Task: estimate the r²SCAN result for dilute-limit Sc incorporation in body-centered cubic wolfram.
Answer: heat of solution of Sc on W's site 0.33 eV, heat of solution of Sc on W's site at saturation 0.33 eV, change of volume by one atom of Sc on W's site 2.3 Å³ and binding energy of Sc on W's site with a vacancy 0.15 eV